Simulation summary

r²SCAN ΔSCF predicts that the O atom (of those within 4 Å) whose 1s level changes most at an O vacancy holding one H (charge -1; with two electrons trapped on metals) in amorphous oxide with a metal composition of In:Ga:Zn = 10:1:1 (remark: not checked against measurements; a learned potential made the glass; without the cell's charged background, about 0.2 eV higher per unit of positive charge; most sites may ionize in a larger cell; some sites aren't minima in HSE06; some sites include a lasting rearrangement of the glass; most sites are probably less stable than at charge +1) has a mean O 1s binding energy of 23 sites minus that of all O atoms in the defect-free film of -0.13 eV, a lowest O 1s core-level shift among 23 sites, relative to the mean O 1s binding energy of the defect-free film of -0.74 eV, a shift in O 1s core-electron binding energy (ΔCEBE) from the O average of the film without defects, maximum of 23 sites of 0.56 eV, a ΔEB(O 1s) averaged over the 4 sites with a first coordination shell of 2 In and 1 Ga, measured from the mean O value in the film without defects of 0.01 eV, a ΔEB(O 1s) averaged over the 4 sites with a first coordination shell of 2 In and 1 Zn, measured from the mean O value in the film without defects of -0.51 eV and a mean O 1s binding energy of the 4 sites bound to 3 In minus that of all O atoms in the defect-free film of -0.24 eV.
HSE06 ΔSCF on r²SCAN+rVV10 geometries predicts that an O atom (in HO4Ru; bonded to Ru) of reacted RuO4 (turned into HO4Ru (with H from the slab, on Ge)) on Ge(100)-(2×1), with one OH and one H on each dimer, and every OH on the same side of the row (coverage 0.78 per nm²) (remark: not checked against measurements; other products may be lower; less sure, as electrons probably drifted into a level that the hole pulls down) has an EB(O 1s) − EB(O 1s, O bonded to Ru in RuO4 gas) of -4.23 eV.
r²SCAN ΔSCF predicts that the H-Zr pair (H_i–Zr_Y) in cubic yttrium oxide (charge 0, on the Y site with 6 O at 2.28 Å, atom: O with 1 Zr at 2.15 Å and 3 Y at 2.30 to 2.39 Å, 2.1 Å from the defect) (remark: such values missed their lab check) has an O 1s XPS chemical shift relative to the defect-free host of 0.31 eV, an initial-state contribution to the O 1s core-level shift relative to the perfect crystal of 0.38 eV and a screening contribution to the O 1s binding-energy shift with respect to the pristine crystal of -0.07 eV.
HSE06 ΔSCF on r²SCAN geometries predicts that C on O's site next to Sr on Zr's site in monoclinic ZrO2 (space group P21/c) (charge +2, on the O site with 3 Zr at 2.05 to 2.16 Å, atom: O with 1 C at 1.31 Å, 2 Zr at 2.16 to 2.35 Å and 1 Sr at 2.40 Å, 1.3 Å from the defect) (remark: such values missed their lab check) has an O 1s core-level shift relative to the same site in the perfect crystal of 3.35 eV and an O 1s core-level binding energy shift relative to the average over O sites in the perfect crystal of 3.10 eV.